{"formula": "Si", "sg": "Fd-3m", "case": "Tl on Si's site at the perfect screw dislocation, Burgers vector 1/2⟨110⟩, line along ⟨110⟩, core structure: glide set, reconstructed with a double period, one defect per 15.4 Å of line", "xc": "r2SCAN", "remark": "this method missed its lab check", "defect–dislocation interaction energy, attraction counted as positive, Fermi energy 0.21 eV above the valence band edge [eV]": 0.73, "defect–dislocation interaction energy, attraction counted as positive, Fermi energy 0.57 eV above the valence band edge [eV]": 0.58}
{"formula": "YF3(010) slab", "case": "ligand transfer F* + HCl → Cl* + HF, which hands Cl to a top Y atom (originally bonded to 8 F), 1.66 nm² cell", "xc": "ωB97M-V//r2SCAN+rVV10", "remark": "not checked against measurements", "relative energy of the most stable bound configuration found, referenced to the separated reactants [eV]": -0.78, "ΔE (most strongly bound state found → separated products) [eV]": 0.87}
{"formula": "Rh(CO) adsorbed on Si-terminated MnP-type RhSi(011) (axes b < a < c) precovered with 15.2 Si per nm²", "case": "1.58 nm² cell", "xc": "rev-vdW-DF2", "remark": "this method missed its lab check on clean surfaces", "formation energy ΔEf with respect to solid rhodium and gaseous CH4, H2O and H2 [eV]": 0.34, "ΔΔE_ads vs. clean surface (positive = weaker binding) [eV]": -0.99}
{"formula": "NbSi2", "sg": "P6222", "case": "Ge migration by the interstitial mechanism", "xc": "PBEsol on r2SCAN geometries", "remark": "not checked against measurements", "migration barrier Em (∥ [001]) [eV]": 0.79, "barrier to long-range 3D migration [eV]": 1.10, "solution energy at the highest saddle point, relative to bulk Ge [eV]": 4.40, "E_int − E_min, with E_int for the true interstitial and E_min for the lowest-energy form, on a host site [eV]": 0.42, "direct interstitial hopping barrier (no intermediate substitutional configuration) [eV]": 1.56}
{"formula": "beta-Ga2O3", "sg": "C2/m", "case": "Se on O's site, on the O site with 3 Ga neighbours at a mean 1.91 Å, net spin 1 μB at charge +3 and 0 μB at charge +2", "xc": "DD-r2SCAN", "remark": "one charge is never the lowest (negative U)", "offset ΔQ of the potential energy curve minima for charge states +3 and +2 [amu^½ Å]": 3.39, "maximum displacement of any atom between the q = +3 and q = +2 geometries [Å]": 0.21}
{"formula": "conversion of adsorbed CH3OH to adsorbed CH2OH plus adsorbed hydrogen on Ru(0001) covered beforehand by 1.3 hfac per nm²", "case": "1.59 nm² cell, hfac: hexafluoroacetylacetonate", "xc": "harmonic transition-state theory on RPBE//rev-vdW-DF2", "decadic logarithm of the forward rate coefficient in s⁻¹ at 200 °C": 3.1, "decadic logarithm of the forward rate coefficient in s⁻¹ at 300 °C": 4.6, "decadic logarithm of the forward rate coefficient in s⁻¹ at 400 °C": 5.7, "base-10 logarithm of the per-site reverse rate constant in s⁻¹ at 300 °C and unit coverages": 4.6}
{"formula": "Ti3SiC2", "sg": "P6_3/mmc, No. 194", "case": "Fe hopping between interstitial positions", "xc": "r2SCAN", "Q_Bader(Fe), lowest-energy state [e]": -0.75, "m_Fe, lowest-energy state [μ_B]": 1.58, "relaxation volume in the lowest-energy state [Å3]": 9.5, "closest Fe-Si contact in the lowest-energy structure [Å]": 2.19, "closest Fe-Ti contact in the lowest-energy structure [Å]": 2.49}
{"formula": "the reaction Si(CH3)3(OC(CH3)(CHC(CH3)(O)))* → acac* + Si(CH3)3* on Cu(111)", "case": "acac: acetylacetonate", "xc": "optB88-vdW//rev-vdW-DF2", "remark": "not checked against measurements", "ΔrE for separately adsorbed species [eV]": 0.63}
{"formula": "reactant complex of the gas-phase ligand exchange NiCp(NO) + Al(CH3)3 → Ni(CH3)(NO) + Al(CH3)2Cp", "case": "singlet", "xc": "ωB97X-D3(BJ)", "remark": "spin-contaminated", "relative entropy at 298 K and 1 bar (vs. separated reactants) [J/(mol K)]": -154.0, "overall charge on the first reactant's atoms by Hirshfeld (stockholder) partitioning [e]": 0.15, "magnitude of the fragment spin population of reactant 1": 0.02}
{"formula": "CH2CH2OH on O-precovered Mo(110) (10.7 O/nm²)", "case": "1.12 nm² cell", "xc": "optB88-vdW//rev-vdW-DF2", "remark": "the same calculation in rev-vdW-DF2 missed its lab check on clean surfaces; the layer rearranges into a lower form than its reference; the layer has a lower arrangement that the search missed", "E_form (ref. CH4(g), H2O(g), H2(g)) [eV]": 0.97, "ΔΔE_ads vs. clean surface (positive = weaker binding) [eV]": 0.08}
{"formula": "the reaction H2O2* → 2 OH* on Rh(111) precovered with 3.0 PF3 per nm²", "case": "1.01 nm² cell", "xc": "optB88-vdW//rev-vdW-DF2", "remark": "the same calculation in rev-vdW-DF2 missed its lab check on clean surfaces' barriers; the clean surface's value is doubtful", "change in apparent activation energy relative to the clean surface, both measured from the gas phase [eV]": -0.01}
{"formula": "amorphous Ga-Zn oxide (Ga:Zn = 1:5)", "case": "O atom (neighbours Zn at 1.96 Å (which has 4 O), Zn at 1.97 Å (3 O), Zn at 2.05 Å (4 O), Zn at 2.09 Å (4 O); 2.95 Å from the defect) at an O vacancy (charge 0; the missing O was bonded to 2 Ga and 1 Zn; nearest metals Ga at 1.6 Å, Ga at 1.8 Å, Zn at 2.5 Å, Zn at 3.0 Å and Zn at 3.4 Å)", "xc": "r2SCAN ΔSCF", "remark": "not checked against measurements; a learned potential made the glass", "O 1s binding energy relative to the average for oxygen in the defect-free film [eV]": 0.16}
{"formula": "Ga substituting for Al at the Σ7 (321)[-111] symmetric tilt grain boundary in fcc Al", "case": "one Ga atom per 0.30 nm² of boundary, pulled along its normal at 0 K with the lateral lattice held, 52-site bicrystal 4.9 Å across at its narrowest with boundaries 14 Å apart", "xc": "r2SCAN", "remark": "not checked against measurements; a rearranged structure's, as its atoms slid first; usually a few % past an instability", "ideal tensile strength (maximum normal stress) [GPa]": 9.1}
{"formula": "4H-SiC", "sg": "P6_3mc, No. 186", "case": "Se dopant on a C site, 4H polytype, charge +1, spin 1/2, on the hexagonal site of C, about Cs symmetry, nucleus: C with 4 Si at 1.84 to 1.89 Å, 1.84 Å from the atom with the most spin, mean of 2 alike", "xc": "r2SCAN on HSE06 geometries", "remark": "in a test radical the isotropic part was over 25% off the all-electron value", "isotropic ¹³C hyperfine coupling constant [MHz]": 24.5, "¹³C anisotropic hyperfine parameter b (A∥ = a + 2b) [MHz]": 1.93}
{"formula": "a single Co adatom on θ-TaN(0001), with a full layer of NH in the places of the next N", "xc": "r2SCAN+rVV10", "remark": "this method missed its lab check on barriers; the search for paths was incomplete; the program warned about an electronic state; the slab's magnetism may be an artefact; an idealized termination", "hopping barrier along the easiest diffusion direction [eV]": 1.062}
{"formula": "diamond-cubic Ge", "case": "substitutional Mn impurity, at the measured lattice, charge -2, spin 5/2, about Td symmetry, nucleus: Ge with 3 Ge at 2.43 to 2.44 Å and 1 Mn at 2.46 Å, 2.46 Å from the atom with the most spin, mean of 4 alike", "xc": "r2SCAN on HSE06 geometries", "remark": "the isotropic part lacks core polarization", "isotropic component of the germanium-73 hyperfine tensor [MHz]": 2.89, "⁷³Ge dipolar hyperfine constant T (A∥ = a_iso + 2T) [MHz]": 0.20}